DFT results

r2SCAN+rVV10 gives EuAcCl4 (C2/c) a μ_0M of 0.48 T and a spin polarization P at the Fermi energy of 52 %.
r²SCAN gives W2MnFe5B2 (P4/mbm) a μ_0M of 0.095 T and a spin polarization P at the Fermi energy of -8 %.
r²SCAN predicts that ZrPd2Zn3 (P4mm) has a μ_0M of 0.080 T and a spin polarization P at the Fermi energy of 2 %.
r²SCAN predicts that HfMnAs (P21/m) has a μ_0M of 0.19 T and a spin polarization P at the Fermi energy of -28 %.